Computed values

crystal	case	functional	remark	result
aqueous-phase OH⁻ attack cleaving the Nb–N linkage of the NbO(OH)2-NHNbO(OH)2 cluster representing an oxidized niobium nitride surface	3 additional explicit water molecules, 1 M etchant, hydrolysis	r2SCAN-D4/SMD//B3LYP-D4	this method missed its lab check; the metal has fewer neighbors than in many solids, so may react far more easily than its film; the metal may hold too few waters; ωB97M-V's barriers on metals are below measured ones; forms with a further bridge, which can be much lower, were left out	activation free energy at 25 °C (largest rise from the reactants or any earlier minimum) 25.4 kJ mol⁻¹; per-bond log10 TST rate (rate in s⁻¹) for 1 M etchant at T = 25 °C 8.3
aqueous reaction of HF with the Si model cluster SiH3-SiH3 that cleaves its Si–Si bond	etchant 1 mol dm⁻³, 1 additional explicit solvent water, direct route with no adduct	ωB97M-V/SMD//B3LYP-D4	this method missed its lab check; a structure keeps a stray imaginary mode	activation free energy at 25 °C (largest rise from the reactants or any earlier minimum) 146.4 kJ mol⁻¹; per-bond log10 TST rate (rate in s⁻¹) for 1 M etchant at T = 25 °C -12.8; Eyring log(k_2/M⁻¹ s⁻¹) per bond at 25 °C and infinite dilution -12.8
the aqueous cleavage of the In-As bond of In(OH)2(H2O)-AsH2 (a cluster model of InAs) by water	6 further explicit waters, in pure water, hydrolysis	ωB97M-V/SMD//B3LYP-D4	this method missed its lab check; the metal has fewer neighbors than in many solids, so may react far more easily than its film; the metal may hold too few waters; ωB97M-V's barriers on metals are below measured ones	activation free energy at 25 °C (largest rise from the reactants or any earlier minimum) 105.0 kJ mol⁻¹; log10 k (Eyring, per bond, k in s⁻¹, 25 °C, pure water) -5.6
aqueous cleavage of the Ge-Ge bond of Ge(OH)-Ge at a corner of a ten-atom cage cut from germanium and capped with H, as on a (111) face (a cluster model of germanium) by water	3 additional explicit water molecules, pure water, associative mechanism	r2SCAN-D4/SMD//B3LYP-D4	this method missed its lab check; ωB97M-V's barriers for Ge and SiGe are far above those from measured etch rates	activation free energy at 25 °C (largest rise from the reactants or any earlier minimum) 129.0 kJ mol⁻¹; log10 k (Eyring, per bond, k in s⁻¹, 25 °C, pure water) -9.8
HF attack on a Ge(OH)3-OSiH3 cluster representing oxidized SiGe with Ge–O bond rupture in aqueous medium	4 extra explicit H2O, [etchant] = 1 M, associative alternative to the lowest pathway found	LC-ωPBE-D3(BJ)/SMD//B3LYP-D4	this method missed its lab check	activation free energy at 25 °C (largest rise from the reactants or any earlier minimum) 44.4 kJ mol⁻¹
the aqueous oxidation of the Ge-Ge bond of GeH(GeH3)2-GeH3 (a cluster model of germanium) by H2O2 with NH3	3 further explicit waters, etchant at 1 mol/L, its parts already together, one-step oxidation	LC-ωPBE-D3(BJ)/SMD//B3LYP-D4	this method missed its lab check; ωB97M-V's barriers for Ge and SiGe are far above those from measured etch rates	activation free energy at 25 °C (largest rise from the reactants or any earlier minimum) 170.1 kJ mol⁻¹; lg(k/s⁻¹) per bond from Eyring theory at 25 °C and c(preassociated etchant) = 1 mol/L -17.0
the aqueous cleavage of the Ti-O bond of Ti(OH)2F-OTi(OH)3 (a cluster model of TiO2) by H2O2 (keeping its O-O bond)	3 further explicit waters, etchant at 1 mol/L, an alternative to the lowest path found, a path on which the metal first binds the new group	ωB97M-V/C-PCM//B3LYP-D4	this method missed its lab check; the metal has fewer neighbors than in many solids, so may react far more easily than its film; the metal may hold too few waters; ωB97M-V's barriers on metals are below measured ones; forms with a further bridge, which can be much lower, were left out	activation free energy at 25 °C (largest rise from the reactants or any earlier minimum) 48.6 kJ mol⁻¹
aqueous oxidation of the Si-B bond of SiH2(OH)-BH3⁻ (a cluster model of boron-doped silicon) by H2O2 with F⁻	3 additional explicit water molecules, 1 M preassociated etchant, single-step oxidation	LC-ωPBE-D3(BJ)/SMD//B3LYP-D4	this method missed its lab check; continuum solvation is poor at so high a charge	activation free energy at 25 °C (largest rise from the reactants or any earlier minimum) 151.7 kJ mol⁻¹; lg(k/s⁻¹) per bond from Eyring theory at 25 °C and c(preassociated etchant) = 1 mol/L -13.8